Compound	Space group	Case	Functional	Remark	Result
Mg2ZnCl6	C2/m	sheet, 2 layers	PBE+D3(BJ)	-	average nearest-neighbor distance 2.482 Å; height difference Δz between the highest and lowest atoms 8.663 Å; mean interlayer spacing ⟨d⟩ 5.894 Å
ordered Cs0.5Rb0.5Cl	P-3m1, #164	(10-10) facet, 8.0 Å thin film	DFT (PBEsol)	-	average nearest-neighbor distance 3.198 Å; height difference between the highest and lowest nuclei in the film 5.947 Å; shortest interatomic distance 3.132 Å
Ta2NbTe6	Cm, #8	(010) facet, 7.2 Å thin film	DFT (PBE)	-	average nearest-neighbor distance 2.677 Å; height difference between the highest and lowest nuclei in the film 7.244 Å; shortest interatomic distance 2.615 Å
SrMg2 Laves phase	-	(10-10) facet, 11.2 Å thin film	DFT (PBE)	-	average nearest-neighbor distance 3.312 Å; height difference between the highest and lowest nuclei in the film 9.348 Å; shortest interatomic distance 3.119 Å
ordered Hf0.5Ti0.5Si	P21/m, #11	(010) facet, 9.3 Å thin film	DFT (PBE)	-	average nearest-neighbor distance 2.509 Å; height difference between the highest and lowest nuclei in the film 7.629 Å; shortest interatomic distance 2.396 Å
Ti4CN3	C2/m, #12	(010) facet, 4.5 Å thin film	DFT (PBEsol)	-	average nearest-neighbor distance 2.052 Å; height difference between the highest and lowest nuclei in the film 3.134 Å; shortest interatomic distance 2.002 Å
PdNiGeSi	-	(010)-oriented film, ≈12-Å-thick layer with the outermost Ge substituted by Ta, indices in the ordered crystal's lattice basis	DFT (PBE)	-	average nearest-neighbor distance 2.397 Å; height difference Δz between the highest and lowest atoms 10.82 Å; distance from a substituted site to the nearest host atom in the film 2.417 Å
1T-CrTe2	-	ultrathin sheet, 1 layer thick	rev-vdW-DF2	-	average nearest-neighbor distance 2.689 Å; height difference Δz between the highest and lowest atoms 3.325 Å; lattice constant a 3.662 Å
MnFe3	Cmmm, #65	(010) facet, 3.9 Å thin film	DFT (PBEsol)	doubtful	average nearest-neighbor distance 2.338 Å; height difference between the highest and lowest nuclei in the film 1.992 Å; shortest interatomic distance 2.152 Å
B1 ScN	-	(001) facet, 18.0 Å thin film	DFT (PBEsol)	-	average nearest-neighbor distance 2.202 Å; height difference between the highest and lowest nuclei in the film 15.53 Å; shortest interatomic distance 2.162 Å
Fe2CoNi	P4/mmm, #123	(110) facet, 6.1 Å thin film	DFT (PBEsol)	-	average nearest-neighbor distance 2.386 Å; height difference between the highest and lowest nuclei in the film 4.150 Å; shortest interatomic distance 2.334 Å
orthorhombic PtSi	-	(001) facet, 5.9 Å thin film	DFT (PBEsol)	-	average nearest-neighbor distance 2.405 Å; height difference between the highest and lowest nuclei in the film 4.847 Å; shortest interatomic distance 2.381 Å